DFT results

Mg3Hg2Se5 (I-4m2), (001) surface, ending in half a plane of Hg over Se and Hg, from the bulk band edges | DFT-HSE06 | VBM depth below vacuum 5.84 eV
C18H28Cl4N4O10S2Zn (P-1, triclinic), (1-10) facet, H (out of CHS) termination above H (out of CH), H, C (out of CH), CH (out of COH), a half layer of H, N, H (out of CH), Cl, C (out of CH), a half layer of H, O (out of COH), H, Cl, O, H (out of CH), H, CH2, C (out of CH), CH, H, CS (out of CHS) and C2O2, from the bulk band edges | r2SCAN+rVV10 | VBM depth below vacuum 5.27 eV
inverse spinel NiAl2O4 (P4122, tetragonal), (110) facet, Al termination above 2 O, from the bulk band edges | r2SCAN+U | VBM depth below vacuum 6.05 eV
Ti2FeNiSb2 (R3m, rhombohedral), (01-12) facet, 2 Sb termination above FeNi, from the bulk band edges | DFT-r2SCAN | VBM depth below vacuum 4.92 eV
BaIrSbO6 (P312), (10-11) surface, ending in 2 O over Sb, from the bulk band edges | DFT-HSE06 | VBM depth below vacuum 6.43 eV
Ca2GaRuO6 (P21/c, monoclinic), (10-1) facet, 2 O termination above O, from the bulk band edges | DFT-r2SCAN | VBM depth below vacuum 5.77 eV
CaZnOS (P63mc, hexagonal), (10-10) facet, a half layer of Zn2O2 termination above CaS, from the bulk band edges | DFT-HSE06 | VBM depth below vacuum 5.95 eV
BiCuO2 (C2/m, monoclinic), (111) facet, O termination above O and Bi2Cu2, from the bulk band edges | DFT-HSE06 | VBM depth below vacuum 5.36 eV
Ag3InGa2Se6 (I-4, tetragonal), (103) facet, 3 Ag termination above 2 Se, from the bulk band edges | DFT-HSE06 | VBM depth below vacuum 5.85 eV
Ag3PO4 (P-43n), (211) surface, ending in 2 O over Ag, from the bulk band edges | DFT-r2SCAN | VBM depth below vacuum 6.42 eV
RhSnS (P21/c, monoclinic), (100) facet, S termination above Rh, from the bulk band edges | DFT-r2SCAN | VBM depth below vacuum 5.26 eV
AgCuIn2Te2Se2 (C2, monoclinic), (110) facet, Te termination above In, from the bulk band edges | r2SCAN+rVV10 | VBM depth below vacuum 5.07 eV
Hg2CdS3 (Cc), (33-1) surface, ending in Hg2CdS3 over Hg2CdS3, from the bulk band edges | r2SCAN+rVV10 | VBM depth below vacuum 5.96 eV
Ag2Ga2TeSe3 (C2, monoclinic), (110) facet, Se termination above Ga, from the bulk band edges | r2SCAN+rVV10 | VBM depth below vacuum 5.68 eV
RbScO2 (R-3m, rhombohedral), (10-14) facet, O termination above RbSc, from the bulk band edges | DFT-r2SCAN | VBM depth below vacuum 3.83 eV
Li2B10H10 (P6422), (0001) surface, ending in 2 H over Li, from the bulk band edges | DFT-r2SCAN | VBM depth below vacuum 6.99 eV
CuZn2InSe4 (I-42m, tetragonal), (110) facet, CuInSe2 termination above Se, from the bulk band edges | DFT-HSE06 | VBM depth below vacuum 5.71 eV
ordered Hg0.75Cd0.25S (I-42m, tetragonal), (110) facet, Hg2S2 termination above HgCdS2, from the bulk band edges | DFT-HSE06 | VBM depth below vacuum 6.33 eV
AgCuHgGeS4 (I-4, tetragonal), (001) facet, a half layer of AgCu termination above 2 S, from the bulk band edges | DFT-HSE06 | VBM depth below vacuum 5.44 eV
RbZn2(HPO4)(PO4) (P-1, triclinic), (010) facet, H termination above ZnO2, from the bulk band edges | DFT-HSE06 | VBM depth below vacuum 7.43 eV
K2(OH)Br (P21/m), (012) surface, ending in KHBr over O, from the bulk band edges | DFT-r2SCAN | VBM depth below vacuum 5.37 eV
Ca2PtO4 (Pbam, orthorhombic), (010) facet, O termination above Pt, from the bulk band edges | DFT-r2SCAN | VBM depth below vacuum 5.92 eV
SrAg2SnSe2S2 (C2), (20-1) surface, ending in half a plane of Sr over S, from the bulk band edges | r2SCAN+rVV10 | VBM depth below vacuum 3.41 eV
BaO3 (Aea2, orthorhombic), (011) facet, a half layer of O termination above 2 O, from the bulk band edges | DFT-HSE06 | VBM depth below vacuum 4.85 eV